Simulation summary

[PET-MAD-S 1.6 (machine-learned potential)] Cd3Y4Ag (P4/mmm): volume = 25.5 Å³ per atom
[SevenNet-0 (machine-learned potential)] MgNi5P2 (010) (Immm), 6.4 Å film: surface energy = 1.53 J/m²
[r2SCAN-L] Rh3NiB2 (C2/m): density of states within about 0.4 eV of the Fermi level = 0.614 states/eV per atom
[r2SCAN+SOC] Nb4InSiC2 (P-6m2), neutral Si-on-In antisite, 32-atom cell: density of states within about 0.4 eV of the Fermi level = 0.430 states/eV per atom
[rVV10] Ti5Te4 (I4/m), substitutional Hf impurity at the Ti site (HfTi) (7-fold site), 1 in 15: density of states within about 0.4 eV of the Fermi level = 0.901 states/eV per atom
[GGA-PBEsol] VRhSb (F-43m): density of states within about 0.4 eV of the Fermi level = 0.947 states/eV per atom, spin polarisation near the Fermi level = 87.31 %, largest spin moment on one atom = 1.105 μB
[DFT-LDA] Cd6S4SeTe (P3m1), neutral Cd vacancy (site 1 of 6), 36-atom cell (remark: doubtful: the moment doesn't fit the electron count, so bands are partly filled on this k-mesh): net spin moment of the cell = 1.036 μB, largest spin moment on one atom = 0.235 μB
[GGA-PBEsol] Sr5Mg (P-62m): calculated band gap = 0.00 eV
[BLYP] ThCr2Si2-type SrCo2Si2 (100), 5.8 Å film: work function = 3.32 eV
[r2SCAN+D3(BJ)] Al3B2P4As (Cm) (remark: doubtful): hole mass (harmonic mean over directions) = 0.338 m_e
[PET-OMat-S (machine-learned potential)] Sn2Ge6SeS3Te4 (Pm): bulk modulus = 32 GPa
[DD-r2SCANH] InAlPAs (P1), neutral P vacancy (next to 3 Al and 1 In), 32-atom cell (remark: doubtful): calculated widest gap near the Fermi level = 0.728 eV